Computed values

Within MACE-MPA-0+D3(BJ) (machine-learned potential), gallium(III) antimonide (GaSb) (space group P4_2/mnm) is found to have a lowest q = 0 optical phonon frequency ν_opt (minus sign if imaginary) of 22.50 cm⁻¹.
YCdIn2 (space group C2/m) was studied in HSEsol+SOC, where its mean atomic volume equals 23 A^3/atom.
Within PBEsol+DMFT, Cu2VTe4 (space group P-42m) is found to have a calculated energy gap of 0.0 eV.
ScFeAu4 (space group P4/mmm) was studied in HSE06 hybrid DFT, where its mean atomic volume equals 17 A^3/atom.